DFT results

When YNaI3 (No. 182) is calculated with r2SCAN+rVV10, the magnetic moment per atom is 0.00 Bohr magnetons per atom.
When Ga2LiSbO6 (No. 31) is calculated with r2SCAN meta-GGA, the magnetic moment per atom is 0.00 Bohr magnetons per atom.
When CuCsBr2 (No. 129) is calculated with r2SCAN+rVV10, the magnetic moment per atom is 0.00 Bohr magnetons per atom.
When Th2HgN2Te2 (No. 137) is calculated with HSE06 hybrid DFT, the magnetic moment per atom is 0.00 Bohr magnetons per atom.
When Hf2InC MAX phase (P63/mmc) is calculated with r2SCAN meta-GGA, the magnetic moment per atom is 0.00 Bohr magnetons per atom.
When Sc3ErO6 (No. 206) is calculated with r2SCAN meta-GGA (remark: 4f moments left out), the magnetic moment per atom is 0.00 Bohr magnetons per atom.
We ran r2SCAN+rVV10 on Si2HI (No. 156) and found that its magnetic moment per atom is 0.00 Bohr magnetons per atom.
When half-Heusler RhThSb is calculated with r2SCAN meta-GGA, the magnetic moment per atom is 0.00 Bohr magnetons per atom.
We ran r2SCAN+rVV10 on MgCs2GeSe4 (No. 121) and found that its magnetic moment per atom is 0.00 Bohr magnetons per atom.
We ran r2SCAN+rVV10 on InAlTe3 (Cc) and found that its magnetic moment per atom is 0.00 Bohr magnetons per atom.
When BN (No. 160) is calculated with DFT (PBE), the magnetic moment per atom is 0.00 Bohr magnetons per atom.
When MgLi2GeS4 (No. 82) is calculated with r2SCAN meta-GGA, the magnetic moment per atom is 0.00 Bohr magnetons per atom.
When Ga2Sr3N4 (No. 52) is calculated with r2SCAN meta-GGA, the magnetic moment per atom is 0.00 Bohr magnetons per atom.
When ZrPbBr2 (No. 164) is calculated with r2SCAN+rVV10, the magnetic moment per atom is 0.00 Bohr magnetons per atom.
When NiAs2O6 (No. 162) is calculated with r2SCAN+U, the magnetic moment per atom is 0.00 Bohr magnetons per atom.
We ran r2SCAN+U on Mn2MgF6 (No. 148) (remark: the magnetic order is undecided) and found that its magnetic moment per atom is 1.11 Bohr magnetons per atom.